interstitial O near the interface of amorphous SiO2 on amorphous InGaZnO4, 3.2 Å into the amorphous InGaZnO4 from interface 2, bonded to 2 In + 1 O at charge +1, bonded to 3 In + 1 Zn at charge -2 / HSE06 (remark: one site in one model; includes a wider rearrangement of the stack; this method missed its lab check) / (+1/0) charge transition level above the VBM of amorphous InGaZnO4 1.53 eV / EC − Et (+1/0, a-InGaZnO4) 1.10 eV / (+1/0) charge transition level above the VBM of amorphous SiO2 2.70 eV / EC − Et (+1/0, a-SiO2) 4.78 eV